Computed values

GGA-PBEsol gives Ar_Ru at a basal <a>-type edge dislocation in ruthenium (Ru) (P63/mmc, No. 194) (1/3⟨11-20⟩(0001) slip system, line direction ξ = ⟨1-100⟩, 1 defect per 9.3 Å of line length) an Ar nearest-neighbour distance in bulk of 2.69 angstrom and a q_Löwdin(Ar), bulk of 0.38 e. GGA-PBEsol gives substitutional Ar on the Al site at the 1/2⟨110⟩ edge dislocation in aluminum (Al) (Fm-3m, No. 225) (b = 1/2⟨110⟩, ξ ∥ ⟨112⟩, (111) glide plane, defect repeated periodically every 9.8 Å along the line) a dNN(Ar) at the dislocation core of 2.89 angstrom, a Löwdin charge on Ar at the dislocation core of 0.27 e, a lowest-energy site to core center distance of 1.6 angstrom and an excess Voronoi volume of the lowest-energy site, evaluated in the undecorated dislocation core of 7.5 %. GGA-PBEsol gives substitutional Ar on the Ir site at the 1/2⟨110⟩ edge dislocation in iridium (Ir) (Fm-3m, No. 225) (b = 1/2⟨110⟩, ξ ∥ ⟨112⟩, (111) glide plane, defect repeated periodically every 9.4 Å along the line) a dNN(Ar) at the dislocation core of 2.61 angstrom, a Löwdin charge on Ar at the dislocation core of 0.24 e, a lowest-energy site to core center distance of 2.0 angstrom and an excess Voronoi volume of the lowest-energy site, evaluated in the undecorated dislocation core of 6.9 %.